Computed values

Cl-terminated Si(100)-(2×1) (initially one Cl per dimer atom) with 0.8 Cl atoms per nm² replaced by F, recoil ejection of F from the surface, F atom 0.44 Å below the topmost atom, with 1 F-Si bond to the surface, 6.88 eV recoil along the outward surface normal, 1.18 nm² cell, 0 K, single trajectory by r²SCAN molecular dynamics => rise of the F (at 6.75 fs) 0.53 Å, rise of the F (at 14.91 fs) 1.06 Å, rise of the F (at 25.34 fs) 1.59 Å, rise of the F (at 36.36 fs) 2.02 Å, rise of the F (at 52.53 fs) 2.53 Å